Computed values

Within r2SCANh, CuZr2N3 in R-3m is found to have a magnetic moment of 0.0 μ_B/atom.
Within r2SCAN+U, CdNiPd2O6 in Cmmm is found to have a compression modulus of 206 GPa.